La₈RhIr₃Au₄ (R3̄m, #166) by DFT (r2SCAN) → interband ε2 (3 eV) 13, interband ε2 (5 eV) 7.0
KCoRhCl₆ (C2, #5) by r²SCAN+U+rVV10 → effective density of valence states at 300 K 2e+20 per cm³, distance to the next valence band of its spin 0.03 eV, distance to the valence top of the other spin 0.04 eV